Simulation summary

Compound, Symmetry, System, Functional, Result
CdZn2S2Se, Imm2, "Br substituting for Se, 1 in 5", GGA-PBE, "length of lattice vector a 4.000 Å; cell parameter along the b axis 4.059 Å; c 17.49 Å; ⟨dNN⟩ (dopant site, 4-fold coordination) 2.787 Å; ΔV/V (per-atom volumes) 2.340 %"
monoclinic Si3GeC2O4, C2, -, MACE-MPA-0+D3(BJ) (machine-learned potential), largest normal-mode wavenumber at the simulation cell's Brillouin-zone center 749.8 cm^-1; mixing enthalpy with respect to I-4m2 Ge2CO2 and I-4m2 Si2CO2 -15.97 meV atom⁻¹